Simulation summary

compound, symmetry, system, method, remark, top zone-centre optical mode [cm⁻¹]
Au2PdZn, P4/mmm, -, DFT (LDA), without LO-TO splitting, 198
ordered Cd0.75Zn0.25O, P-43m, (110) in-plane biaxial strain of -1%, hybrid DFT (HSE06), without LO-TO splitting, 517
Ga2 Mg1 Se2 Te2, C2, "+2% (100) biaxial strain, out-of-plane dimension fixed", DFT-PBEsol, without LO-TO splitting, 251
As1 Ca4 P2 Rb1, P4/mmm, -, PET-OMat-S (machine-learned potential), without LO-TO splitting, 272
Ba1 Ni1 Zn1, P6_3/mmc, -, DFT-PBEsol, without LO-TO splitting, 188
Co1 Ta2, I4/mcm, (110) in-plane biaxial strain of -2%, EAM (force field), without LO-TO splitting, 327
Ge1 In1 Te2, R-3m, (0001) in-plane biaxial strain of +3%, DFT (r2SCAN), without LO-TO splitting, 138
Li2CdSnBr6, R3, "+1.5% biaxial strain in the (10-10) plane, other dimensions held", MACE-MPA-0 (machine-learned potential), without LO-TO splitting, 204